DFT results

compound	system	method	remark	core-level Ga 2p binding-energy shift (relative to its element's mean in the defect-free film) [eV]
amorphous In-Ga-Zn-O (In:Ga:Zn = 1:2:1)	Ga atom (with a share of the trapped electrons; neighbours O at 1.88, 1.92 and 1.98 Å; nearest metal Ga at 2.47 Å; 1.63 Å from the defect) at an O vacancy (charge 0; the missing O was bonded to 1 In and 2 Ga; nearest metals Ga at 1.6 Å, Ga at 1.6 Å, In at 2.9 Å, Ga at 3.1 Å and Zn at 3.1 Å)	r2SCAN ΔSCF	not checked against measurements; a learned potential made the glass	-0.45